Computed values

When a neutral La vacancy (site 2 of 2) in La6CO5 [C2/m] (36-atom cell) is calculated with r2SCAN, the avg. 1NN radial relaxation around the defect (+ outward, − inward) is 0.217 Å and the maximum displacement of a host atom from its unrelaxed position is 0.284 Å.

When a neutral zinc monovacancy in tetragonal ScZnGa<sub>5</sub> intermetallic [P4/mmm] (28 atoms/cell) is calculated with r2SCAN, the avg. 1NN radial relaxation around the defect (+ outward, − inward) is -0.215 Å and the maximum displacement of a host atom from its unrelaxed position is 0.217 Å.

When a neutral palladium monovacancy in tetragonal calcium palladium hydride Ca<sub>2</sub>PdH<sub>4</sub> [I4/mmm] (35 atoms/cell) is calculated with r2SCAN, the avg. 1NN radial relaxation around the defect (+ outward, − inward) is -0.103 Å and the maximum displacement of a host atom from its unrelaxed position is 0.103 Å.

We ran r2SCAN on a neutral titanium monovacancy (site 2 of 2) in trigonal chromium hafnium titanium nitride Cr<sub>3</sub>HfTi<sub>2</sub>N<sub>6</sub> [P3m1] (48 atoms/cell) and found that its avg. 1NN radial relaxation around the defect (+ outward, − inward) is 0.081 Å and its maximum displacement of a host atom from its unrelaxed position is 0.121 Å.

We ran r2SCAN on a neutral nickel monovacancy (4-fold site) in tetragonal lanthanum nickel silver silicide La<sub>2</sub>Ni<sub>3</sub>AgSi<sub>4</sub> [P-4m2] (30 atoms/cell) and found that its avg. 1NN radial relaxation around the defect (+ outward, − inward) is 0.216 Å and its maximum displacement of a host atom from its unrelaxed position is 0.231 Å.

When a neutral niobium monovacancy in orthorhombic tantalum niobium molybdenum silicide TaNb<sub>2</sub>Mo<sub>2</sub>Si<sub>10</sub> [Fmmm] (45 atoms/cell) is calculated with r2SCAN, the avg. 1NN radial relaxation around the defect (+ outward, − inward) is -0.060 Å and the maximum displacement of a host atom from its unrelaxed position is 0.109 Å.

When a neutral La vacancy (site 4 of 5) in MgLa12Al3 [P4/mmm] (32-atom cell) is calculated with r2SCAN, the avg. 1NN radial relaxation around the defect (+ outward, − inward) is -0.059 Å and the maximum displacement of a host atom from its unrelaxed position is 0.343 Å.

When a neutral indium antisite on the palladium site (site 3 of 5) in tetragonal ZrPd<sub>14</sub>In intermetallic [P4/mmm] (32 atoms/cell) is calculated with r2SCAN, the avg. 1NN radial relaxation around the defect (+ outward, − inward) is 0.016 Å and the maximum displacement of a host atom from its unrelaxed position is 0.022 Å.